{"formula": "Ca2PdCuP2", "sg": "P-6m2", "xc": "PET-OMAD-S (machine-learned potential)", "formation energy [eV/atom]": -0.97}
{"formula": "BrI", "sg": "Cmcm", "case": "relaxed from Cmc2_1", "xc": "RPA@r2SCAN", "remark": "doubtful: it includes the strain energy of another functional's geometry", "energy relative to the Cmcm structure [meV/atom]": 0.17}
{"formula": "AgCu2SbTe4", "sg": "I-42m", "xc": "PBEsol", "lowest optical phonon at the zone centre (negative if imaginary) [cm⁻¹]": 39.03}
{"formula": "ZnAl2SnO6", "sg": "R3", "xc": "r2SCAN", "onset of strong absorption (10 per μm) [eV]": 4.725, "reflectance at 589 nm [%]": 9.962, "refractive index at 589 nm": 1.922, "extinction coefficient at 589 nm": 0.000, "refractive index at 193 nm": 2.021, "extinction coefficient at 193 nm": 0.317}
{"formula": "Mg2Co2Pb", "sg": "P4/mbm", "xc": "r2SCAN", "remark": "doubtful", "elastic constant C11 [GPa]": 111.9, "elastic constant C12 [GPa]": 67.53, "elastic constant C13 [GPa]": 37.16, "elastic constant C33 [GPa]": 93.97, "elastic constant C44 [GPa]": 36.98}
{"formula": "Ag5Ni4", "sg": "I4/mmm", "xc": "PET-OMat-S (machine-learned potential)", "volume [Å³/atom]": 14.6}
{"formula": "TaCo6Ti5", "sg": "Cmmm", "xc": "PBEsol", "magnetic moment [μB/atom]": 0.36}
{"formula": "CS14", "sg": "R-3m", "case": "under 1.5 GPa pressure", "xc": "mBEEF", "calculated band gap [eV]": 2.88}
{"formula": "Cu2MgGeS2Se2", "sg": "C2", "xc": "LDA", "remark": "doubtful: it includes the strain energy of another functional's geometry", "formation energy [eV/atom]": -0.57}
{"formula": "RbLiGeF6", "sg": "P312", "xc": "SevenNet-l3i5 (machine-learned potential)", "remark": "without LO-TO splitting", "highest zone-center phonon [cm-1]": 565}
{"formula": "C14H16N2S6", "sg": "P-1", "case": "under 4 GPa pressure", "xc": "r2SCAN+D3(BJ)", "electron effective mass [m_e]": 1.35}
{"formula": "Nb2Mg", "sg": "I4/mmm", "xc": "HISS", "density of states within about 0.2 eV of the Fermi level [states/eV per atom]": 1.036, "mean Fermi velocity [10⁵ m/s]": 3.305}
{"formula": "HfAgZn2", "sg": "Fm-3m", "xc": "HSE06", "calculated band gap [eV]": 0.00}
{"formula": "HgScAu", "sg": "P-62m", "xc": "HSE06", "volume [Å³/atom]": 20.0}
{"formula": "LiOH", "sg": "R3m", "xc": "GW (G0W0 from PBE)", "calculated band gap [eV]": 7.82}
{"formula": "PtGa", "sg": "Pm-3m", "case": "at the lattice parameters of PtAl", "xc": "PBEsol", "density of states within about 0.2 eV of the Fermi level [states/eV per atom]": 0.395, "mean Fermi velocity [10⁵ m/s]": 7.946}